First-principles data

compound; space group; functional; remark; formation enthalpy [eV/atom]
rhombohedral Ag2LaZn; R-3m; DFT (LDA); -; -0.23
Ti4GaSiN2; P-6m2; hybrid DFT (HSE06); doubtful: it includes the strain energy of another functional's geometry; -1.29
trigonal V3Ta2HfC3; P3m1; r2SCAN+SOC; -; -0.59
PtAsS; Pmn21; DFT (PBEsol); -; -0.42
orthorhombic AlIn3P2As2; Cmm2; hybrid DFT (HSE06); doubtful: it includes the strain energy of another functional's geometry; -0.42
Zr4InAl; P-6m2; r2SCAN+SOC; -; -0.37
tetragonal Sn8GeSi; I-4; WC; doubtful: it includes the strain energy of another functional's geometry; 0.04
MgSnN2; I-42d; PET-MAD-S 1.6 (machine-learned potential); -; -0.51
monoclinic ZrSn2Se5Te; Cm; HSE06+D3(BJ); doubtful: it includes the strain energy of another functional's geometry; -0.69
monoclinic HgPb2O2Cl2; C2/m; RPA@r2SCAN; -; -1.14
Ca4SbTe2Cl; I4/mmm; PET-MAD-S 1.6 (machine-learned potential); -; -1.85
Sc3C2; R-3m; RPA@r2SCAN; -; -0.55